First-principles data

formula & case & functional & remark & reaction energy with each species adsorbed separately [eV] \\
\hline
CH$_3$CH$_2$OH(ads) → CH$_3$CH$_2$O(ads) + H(ads) on Ir(111) at a CO precoverage of 7.8 nm⁻² & supercell area of 1.03 nm² & RPBE//rev-vdW-DF2 & not checked against measurements; the layer rearranges into a higher form than its reference, and a lower one may exist & 0.44 \\